* melt-quenched amorphous InGaZnO4 (quench rate 270 K/ps), O atom (bonded to 2 In and 1 Ga at 1.82 to 2.18 Å) (the higher in coupling of 2 such), defect-free, quenched sample 3: HSE06 on r2SCAN geometries (remark: such values missed their lab check; a learned potential made the glass) ¹⁷O C_Q 5.57 MHz
* amorphous In-Ga-Zn oxide (In:Ga:Zn = 2:1:2), O atom (bonded to 3 In; to 3 In and 1 Ga without the defect; 3.32 Å from the defect) at an O vacancy holding one H (charge -1; as H on metal; the missing O was bonded to 3 In and 1 Ga; nearest metals Ga at 1.6 Å, In at 2.2 Å, In at 2.4 Å, In at 2.5 Å and Ga at 3.4 Å): DFT-r2SCAN (remark: such values missed their lab check; a learned potential made the glass; it may ionize in a larger cell; metals trap two of the electrons, and in HSE06 such forms are almost never as stable as charge +1; includes a lasting rearrangement of the glass) ¹⁷O C_Q 5.03 MHz, asymmetry parameter η of the electric field gradient tensor 0.13
* amorphous In-Ga-O with In:Ga = 3:1, O atom (bonded to 4 In at 2.04 to 2.30 Å), defect-free, quenched sample 4: DFT-r2SCAN (remark: such values missed their lab check; a learned potential made the glass) ¹⁷O C_Q -2.95 MHz, asymmetry parameter η of the electric field gradient tensor 0.33
* amorphous In-Ga-Zn oxide (In:Ga:Zn = 1:2:1), O atom (bonded to 1 In and 2 Ga; 3.41 Å from the defect) at interstitial H (charge -1; as a hydroxyl; nearest metals Ga at 2.5 Å, Ga at 2.6 Å, Zn at 2.6 Å, In at 2.8 Å and Ga at 2.8 Å): HSE06 on r2SCAN geometries (remark: such values missed their lab check; a learned potential made the glass; it may ionize in a larger cell; metals trap two of the electrons, and in HSE06 such forms are almost never as stable as charge +1) ¹⁷O C_Q -3.99 MHz
* amorphous In-Zn-O with In:Zn = 1:1, O atom (of a hydroxyl; neighbours Zn at 2.01 Å (which has 4 O), In at 2.15 Å (5 O), In at 2.23 Å (7 O); H at 0.997 Å; 1.0 Å from the defect) at interstitial H (charge -1; as a hydroxyl; nearest metals Zn at 2.4 Å, Zn at 2.5 Å, In at 2.5 Å, In at 2.6 Å and In at 2.7 Å): LAK on r2SCAN geometries (remark: such values missed their lab check; a learned potential made the glass; it may ionize in a larger cell; metals trap two of the electrons, and in HSE06 such forms are almost never as stable as charge +1; includes a lasting rearrangement of the glass) ¹⁷O C_Q -4.33 MHz, asymmetry parameter η of the electric field gradient tensor 0.47
* amorphous In-Ga-O with In:Ga = 1:2, O atom (bonded to 1 In and 3 Ga; 3.04 Å from the defect) at an O vacancy (charge 0; the missing O was bonded to 1 In and 3 Ga; nearest metals In at 1.8 Å, Ga at 1.9 Å, Ga at 2.3 Å, Ga at 2.3 Å and Ga at 3.2 Å): DFT-r2SCAN (remark: such values missed their lab check; a learned potential made the glass) ¹⁷O C_Q -1.32 MHz, asymmetry parameter η of the electric field gradient tensor 0.60
* amorphous Ga-Zn-O with Ga:Zn = 5:1, O atom (bonded to 3 Ga and 1 Zn at 1.95 to 2.21 Å), defect-free, quenched sample 1: LAK on r2SCAN geometries (remark: such values missed their lab check; a learned potential made the glass) ¹⁷O C_Q 3.16 MHz
* amorphous In-Ga-O with In:Ga = 1:1, O atom (of a hydroxyl; neighbours In at 2.18 Å (which has 6 O), In at 2.22 Å (6 O), In at 2.38 Å (7 O); H at 0.980 Å; 0.98 Å from the defect) at interstitial H (charge +1; as a hydroxyl; nearest metals In at 2.6 Å, In at 2.7 Å, In at 2.7 Å, In at 3.0 Å and Ga at 3.0 Å): DFT-r2SCAN (remark: such values missed their lab check; a learned potential made the glass; includes a lasting rearrangement of the glass) ¹⁷O C_Q -5.42 MHz, asymmetry parameter η of the electric field gradient tensor 0.25
* amorphous InGaZnO_x (In/Ga/Zn molar ratio 3/2/1), O atom (bonded to 2 Ga and 1 Zn; 2.88 Å from the defect) at an O vacancy holding one H (charge -1; as H on metal; the missing O was bonded to 3 In and 1 Ga; nearest metals Ga at 2.0 Å, In at 2.3 Å, In at 2.3 Å, In at 2.8 Å and Zn at 3.5 Å): LAK on r2SCAN geometries (remark: such values missed their lab check; a learned potential made the glass; it may ionize in a larger cell; metals trap two of the electrons, and in HSE06 such forms are almost never as stable as charge +1; includes a lasting rearrangement of the glass; the sign means little, as η is near 1) ¹⁷O C_Q 3.25 MHz
* amorphous In-Ga-O with In:Ga = 2:1, O atom (bonded to 2 In and 1 Ga; 2.47 Å from the defect) at an O vacancy holding one H (charge +1; as H on metal; the missing O was bonded to 1 In and 2 Ga; nearest metals Ga at 2.1 Å, Ga at 2.5 Å, In at 3.1 Å, Ga at 3.2 Å and Ga at 3.6 Å): HSE06 on r2SCAN geometries (remark: such values missed their lab check; a learned potential made the glass) ¹⁷O C_Q 4.91 MHz
* amorphous InGaZnO_x (In/Ga/Zn molar ratio 3/1/2), O atom (bonded to 1 In and 3 Zn; 3.16 Å from the defect) at interstitial H (charge -1; as a hydroxyl; nearest metals Zn at 2.5 Å, Ga at 2.6 Å, Zn at 2.6 Å, Zn at 2.6 Å and In at 2.7 Å): LAK on r2SCAN geometries (remark: such values missed their lab check; a learned potential made the glass; it may ionize in a larger cell; metals trap two of the electrons, and in HSE06 such forms are almost never as stable as charge +1; includes a lasting rearrangement of the glass) ¹⁷O C_Q -1.47 MHz
* amorphous In-Ga-Zn oxide (In:Ga:Zn = 4:1:1), O atom (bonded to 2 In and 2 Zn; 2.94 Å from the defect) at an O vacancy holding one H (charge -1; as H on metal; the missing O was bonded to 3 In and 1 Ga; nearest metals In at 1.6 Å, In at 1.7 Å, In at 2.5 Å, In at 3.3 Å and In at 3.4 Å): HSE06 on r2SCAN geometries (remark: such values missed their lab check; a learned potential made the glass; it may ionize in a larger cell; metals trap two of the electrons, and in HSE06 such forms are almost never as stable as charge +1) ¹⁷O C_Q -2.01 MHz
* amorphous InGaZnO_x (In/Ga/Zn molar ratio 1/1/2), O atom (bonded to 2 Ga and 1 Zn; 1.94 Å from the defect) at interstitial H (charge -1; as a hydroxyl; nearest metals Zn at 2.4 Å, Ga at 2.6 Å, Ga at 2.7 Å, Zn at 3.0 Å and Ga at 3.0 Å): HSE06 on r2SCAN geometries (remark: such values missed their lab check; a learned potential made the glass; metals trap two of the electrons, and in HSE06 such forms are almost never as stable as charge +1) ¹⁷O C_Q -3.76 MHz
* amorphous InGaZnO_x (In/Ga/Zn molar ratio 1/3/2), O atom (bonded to 1 In, 1 Ga and 1 Zn at 1.84 to 2.13 Å), defect-free, quenched sample 1: DFT-r2SCAN (remark: such values missed their lab check; a learned potential made the glass) ¹⁷O C_Q 3.40 MHz, asymmetry parameter η of the electric field gradient tensor 0.85
* amorphous InGaZnO_x (In/Ga/Zn molar ratio 2/1/1), O atom (bonded to 2 In and 1 Ga; 3.70 Å from the defect) at interstitial H (charge +1; as a hydroxyl; nearest metals Ga at 2.4 Å, In at 2.7 Å, In at 2.8 Å, Ga at 2.9 Å and Zn at 3.0 Å): LAK on r2SCAN geometries (remark: such values missed their lab check; a learned potential made the glass) ¹⁷O C_Q 4.74 MHz
* amorphous InGaZnO_x (In/Ga/Zn molar ratio 5/1/3), O atom (bonded to 2 In and 2 Zn at 1.95 to 2.19 Å) (the higher in coupling of 2 such), defect-free, quenched sample 2: HSE06 on r2SCAN geometries (remark: such values missed their lab check; a learned potential made the glass) ¹⁷O C_Q -1.23 MHz
* amorphous InGaZnO_x (In/Ga/Zn molar ratio 3/1/1), O atom (bonded to 4 In at 2.14 to 2.27 Å), defect-free, quenched sample 2: HSE06 on r2SCAN geometries (remark: such values missed their lab check; a learned potential made the glass) ¹⁷O C_Q 3.06 MHz
* amorphous InGaZnO_x (In/Ga/Zn molar ratio 1/3/6), O atom (bonded to 1 In, 1 Ga and 1 Zn; 2.44 Å from the defect) at an O vacancy holding two H (charge +2; as one H on metal and a hydroxyl; the missing O was bonded to 1 In, 1 Ga and 1 Zn; nearest metals Ga at 2.1 Å, Zn at 2.5 Å, In at 2.7 Å, Zn at 3.3 Å and Ga at 3.5 Å): HSE06 on r2SCAN geometries (remark: such values missed their lab check; a learned potential made the glass) ¹⁷O C_Q 4.50 MHz
* amorphous InGaZnO_x (In/Ga/Zn molar ratio 1/1/4), O atom (bonded to 1 Ga and 3 Zn; 2.81 Å from the defect) at interstitial H (charge -1; as H on metal; nearest metals Zn at 1.7 Å, Zn at 1.8 Å, Zn at 2.2 Å, Zn at 2.7 Å and Zn at 2.9 Å): HSE06 on r2SCAN geometries (remark: such values missed their lab check; a learned potential made the glass; usually not the lowest form at this charge) ¹⁷O C_Q -1.48 MHz